{"formula": "α-Al2O3", "sg": "R-3c", "case": "C–F defect pair (C_O–F_O), charge 0, spin 1/2, about C1 symmetry, nucleus: O with 4 Al at 1.88 to 1.98 Å, 2.66 Å from the atom with the most spin", "xc": "r2SCAN on HSE06 geometries", "quadrupole coupling eQVzz/h of ¹⁷O [MHz]": 2.44, "net spin on the atom (in its Voronoi cell) [electrons]": 0.045}
{"formula": "monoclinic HfO2", "sg": "P21/c", "case": "Sr on Hf's site next to Ti on Hf's site, charge -1, spin 1/2, about C1 symmetry, nucleus: O with 3 Hf at 2.05 to 2.12 Å, 2.68 Å from the atom with the most spin", "xc": "DD-PBE0 on HSE06 geometries", "remark": "this charge is never the stable one; the sign means little, as η is near 1", "quadrupole coupling eQVzz/h of ¹⁷O [MHz]": 0.65}
{"formula": "monoclinic ZrO2", "case": "Cl–Ta defect pair (Cl_O–Ta_Zr), charge -1, spin 1/2, on the O site with 3 Zr at a mean 2.09 Å, about C1 symmetry, nucleus: O with 2 Zr at 2.06 to 2.13 Å and 1 Ta at 2.09 Å, 2.09 Å from the atom with the most spin", "xc": "PBEsol on HSE06 geometries", "remark": "this charge is never the stable one; the sign means little, as η is near 1", "quadrupole coupling eQVzz/h of ¹⁷O [MHz]": -1.47}